Simulation summary

1. lone V ad-atom on Ru(10-10): transition-state theory on PBEsol (remark: the same calculation in r2SCAN+rVV10 missed its lab check on barriers) per-path rate constant for hopping in the direction with the second-lowest barrier at 25 °C 0.0028 s⁻¹, per-path rate constant for hopping in the direction with the second-lowest barrier at 100 °C 2.6 s⁻¹, per-path rate constant for hopping in the direction with the second-lowest barrier at 250 °C 6500 s⁻¹, per-path rate constant for hopping in the direction with the second-lowest barrier at 400 °C 490000 s⁻¹
2. alpha-GaN, Mn_Ga center, charge +2, 2 unpaired electrons, no free-carrier scattering, 1e20 defects/cm³, averaged over directions: PBEsol (partly with r²SCAN force constants) + T-matrix and Boltzmann transport (remark: the same calculation in r2SCAN missed its lab check on dopants that give free carriers; the defect's scattering is probably a little low; leaves out scattering by the defect's spin or reorientation; the change in the bonds probably reaches beyond the atoms calculated; from a small supercell, whose images affect the defect strongly) phonon thermal conductivity at 200 K 239 W m-1 K-1, phonon thermal conductivity at 400 K 108 W m-1 K-1, phonon thermal conductivity at 600 K 71.9 W m-1 K-1
3. BCl3 adsorbed on β-Si3N4(0001) with 6.0 Cl and 6.0 NH per nm², coverage 0.67 per nm², intact: HSE06-D3//r²SCAN+rVV10 (remark: not checked against measurements) adsorption energy, defined as E(adsorbate/surface) − E(surface) − E(free adsorbate) -0.34 eV
4. aqueous cleavage of the In-O bond of In(OH)2(H2O)-OZn(OH)(H2O)2 (a cluster model of an oxide of In, Ga, Zn or Sn, such as IGZO or ITO) by HCl, 3 further explicit waters, etchant at 1 mol/L, its parts already together, a path on which the metal first binds the new group: ωB97M-V/SMD//B3LYP-D4 (remark: this method missed its lab check; the metal has fewer neighbors than in many solids, so may react far more easily than its film; the metal may hold too few waters; ωB97M-V's barriers on metals are below measured ones; forms with a further bridge, which can be much lower, were left out) Gibbs free energy barrier at 25 °C (largest rise from the reactants or any preceding minimum) 34.3 kJ/mol, log10 of the reaction rate per bond in 1/s from the Eyring equation at 25 °C with the preassociated etchant complex at 1 M 6.8
5. the gas-phase ligand exchange SnH3(CH3) + SiH4 → SnH4 + SiH3CH3: transition-state theory with Eckart tunneling on CCSD(T)//ωB97X-D3(BJ) (remark: not checked against measurements; its basis overbinds saddles with such heavy atoms, so the barrier is probably too low) log10 of the bimolecular rate constant in cm³/(molecule·s) at 100 °C (high-pressure limit) -52.1, log10 of the bimolecular rate constant in cm³/(molecule·s) at 200 °C (high-pressure limit) -43.8, log10 of the bimolecular rate constant in cm³/(molecule·s) at 300 °C (high-pressure limit) -38.3, log10 of the bimolecular rate constant in cm³/(molecule·s) at 400 °C (high-pressure limit) -34.5
6. rocksalt MgO, Na_Mg-Ti_Mg pair, charge -1, spin 1, about C2v symmetry, nucleus: Ti with 6 O at 2.13 to 2.20 Å, part of the defect and with the most spin: r²SCAN on HSE06 geometries (remark: transition-metal guests' couplings missed their lab check; much of the isotropic part may be the PAW potential's error; the orbital term is left out, and may be large; in a test radical the isotropic part was over 25% off the all-electron value) ⁴⁷Ti isotropic hyperfine coupling constant 23.4 MHz
7. amorphous In-Ga-O with In:Ga = 3:1, O atom (bonded to 3 In and 1 Ga; 3.41 Å from the defect) at interstitial H (charge +1; as a hydroxyl; nearest metals Ga at 2.4 Å, In at 2.6 Å, In at 2.7 Å, In at 3.4 Å and In at 3.6 Å): HSE06 on r²SCAN geometries (remark: such values missed their lab check; a learned potential made the glass) ¹⁷O quadrupolar coupling constant C_Q -1.69 MHz
8. the reaction Ti(CH3)Cl3* → Ti(CH3)Cl2* + Cl* on Al-terminated Al3Ti(110): optB88-vdW//rev-vdW-DF2 (remark: this method puts whole depositions too far uphill) energy of reaction with all species adsorbed separately 0.39 eV
9. amorphous In-Ga oxide (In:Ga = 1:5), O atom (of a hydroxyl; neighbours Ga at 1.95 Å (which has 4 O), Ga at 2.24 Å (5 O), In at 2.24 Å (6 O); H at 0.995 Å; 0.99 Å from the defect) at interstitial H (charge +1; as a hydroxyl; nearest metals Ga at 2.4 Å, Ga at 2.5 Å, Ga at 2.6 Å, In at 2.8 Å and Ga at 2.8 Å): r²SCAN (remark: not checked against measurements; a learned potential made the glass; without the cell's charged background, about 0.2 eV higher per unit of positive charge; with the core hole its sign may differ) initial-state contribution to the O 1s binding energy shift from the average over O atoms in the defect-free film 0.87 eV, O 1s binding energy shift in the initial-state approximation, relative to the same atom without the defect 1.53 eV
10. thermal ALD of CuAl on Al/Cu-terminated η2-CuAl(001) (axes b < c < a) from [Cu(iPr-amd)]2, then Al(CH3)3, doses: 10 Pa for 2 s then 100 Pa for 10 s, with 5 s purges, iPr-amd: N,N'-diisopropylacetamidinate: a mean-field microkinetic model on r²SCAN+rVV10//rev-vdW-DF2 (worse than guessing on published processes) (remark: this model missed its lab check; growth from the precursor alone may be false; the precursor already loosens a ligand as it lands; the model has no sink for the precursor's carbon, so any that stays limits growth; saturation is unsure, as dense layers rebuild the surface; no growth of CuAl, with solid C favoured; that may be false, as this functional puts deposition too far uphill; the co-reactant alone keeps depositing its own metal) net Al GPC at 300 °C 0.77 atoms/nm², net Cu GPC at 300 °C 0.00 atoms/nm²
11. aqueous conversion of [AsO2(C2O4)(OH)]²⁻ (distorted tetrahedral, singlet, ligand bound by 1 carboxyl O) to [As(C2O4)(OH)5]²⁻ (octahedral, singlet, ligand bound by 1 carboxyl O), balanced by liquid water; ligand, in any protonation state: oxalate: ωB97M-V/SMD//B3LYP-D4 with no outer waters (remark: not checked against measurements) standard Gibbs energy difference (products − reactants) at 25 °C 19.0 kJ/mol
12. reaction Pt(MeCp)(CH2)(CH3)2* → Pt(MeCp)(CH3)2* + CH2* on Si-terminated PtSi(011) (axes b < a < c): harmonic transition-state theory on RPBE//rev-vdW-DF2 lg(k_fwd/s⁻¹) at 200 °C 6.4, lg(k_fwd/s⁻¹) at 300 °C 7.6, lg(k_fwd/s⁻¹) at 400 °C 8.4, log₁₀(k_−1/s⁻¹), reverse step, per site with θ = 1 for each reacting adsorbate, T = 300 °C 5.2